First-principles data

* Si3CGe2 in Cm, P_C center (site 1 of 2), site fraction 1/6: GFN1-xTB (tight binding) density of electronic states g(E) within roughly 0.4 eV on either side of the Fermi level 0.143 states/eV per atom
* SnBaPCl in R3m: rev-vdW-DF2 ΔEf -1.24 eV/atom